[r2SCAN molecular dynamics] bare W(100), one impact of a neutral 15 eV He atom, incident along the normal, on a line that passes 0.46 Å from W at the top and 1.80 Å from W 1.5 Å below the top, slab at 0 K, depths below the host's highest atom, negative above it (remark: one trajectory, not a mean): distance from the impinging particle to its closest neighbor after 0.5 fs of simulation time = 3.50 Å, distance from the impinging particle to its closest neighbor after 2.9 fs of simulation time = 2.86 Å, distance from the impinging particle to its closest neighbor after 5.3 fs of simulation time = 2.22 Å, distance from the impinging particle to its closest neighbor after 7.8 fs of simulation time = 1.59 Å, distance from the impinging particle to its closest neighbor after 10.5 fs of simulation time = 1.13 Å, distance from the impinging particle to its closest neighbor after 11.9 fs of simulation time = 1.24 Å